{"formula": "TiCrIr6", "sg": "P4/mmm, No. 123", "xc": "LDA", "magnetic moment per atom [μB/atom]": 0.03}
{"formula": "Mg2SnSe4", "sg": "I-42m, No. 121", "xc": "WC", "cell volume per atom [Å³ per atom]": 28.1}
{"formula": "In2GaAl2N5", "sg": "I-4m2, No. 119", "xc": "r²SCAN0", "theoretical minimum direct band gap [eV]": 3.065}
{"formula": "CuCdHgGaSe4", "sg": "I-4, No. 82", "xc": "HSE06", "theoretical minimum direct band gap [eV]": 0.898}
{"formula": "C16H4Cl4N4", "sg": "P-1", "xc": "SG4", "remark": "doubtful", "effective mass of electrons [m₀]": 3.66}
{"formula": "PbSe (lead selenide)", "sg": "I4/mmm, No. 139", "xc": "LDA", "theoretical minimum direct band gap [eV]": 0.795, "lab value": "PbSe (rocksalt, Fm-3m): smallest direct gap 0.29 eV (300 K)"}
{"formula": "HfPd2Cu", "sg": "P4/mmm", "xc": "mBEEF", "cell volume per atom [Å³ per atom]": 15.1}
{"formula": "Ag2HfS2Se", "sg": "C2/m", "case": "-1% uniaxial strain along [010]", "xc": "HSE06", "unit cell dimension a [Å]": 19.65, "lattice constant b [Å]": 3.810, "lattice constant c [Å]": 7.399, "volumetric mass density [g cm⁻³]": 6.445, "average distance from each atom to its closest neighbor [Å]": 2.473, "d_min(Se–first shell) [Å]": 2.567}
{"formula": "VGe2 (vanadium digermanide)", "sg": "I4/mmm, No. 139", "xc": "GGA-PBEsol", "cell volume per atom [Å³ per atom]": 14.3}
{"formula": "CsCuAs", "sg": "C2/m, No. 12", "case": "(100) plane strained biaxially by -1.5%, remaining dimensions unchanged", "xc": "r²SCAN+D3(BJ)", "theoretical VBM–CBM gap [eV]": 0.00}
{"formula": "InGa3P2As2", "sg": "P3m1, No. 156", "xc": "GGA-PBEsol", "effective mass of electrons [m₀]": 0.06}
{"formula": "NaLaHf2O6", "sg": "R3, No. 146", "xc": "GGA-PBEsol", "frequency of the lowest Γ-point optical mode (negative values denote imaginary frequencies) [cm-1]": 75.08, "mean electronic dielectric constant ε∞": 4.583, "n_avg (long-wavelength limit, mean over directions)": 2.141, "signed birefringence (nε − nω)": -0.045}